Simulation summary

PET-OMAD-S (machine-learned potential) predicts that monoclinic As1 Sc3 Te2 (C2/c, No. 15) (remark: without LO-TO splitting) has a highest optical phonon frequency at Γ of 251 cm^-1.